formula & symmetry & method & result \\
\hline
Zn3Pt2Rh & P4/mmm, tetragonal & r2SCAN & R(450 nm) 51 %; R(550 nm) 59 %; R(633 nm) 59 %; R(650 nm) 59 % \\
Au2Y3Si3 & Cmcm, orthorhombic & r2SCAN & total DOS at the Fermi energy calculated with SOC 0.39 per eV per atom \\